DFT results

We ran PBEsol+SOC on hexagonal Co3N [P6_322, #182] ([0001] axis strained uniaxially by +1.5%) and found that its density of states within about 0.2 eV of the Fermi level is 1.244 states/eV per atom, its largest spin moment on one atom is 0.916 μB and its largest orbital moment on one atom, in size is 0.033 μB.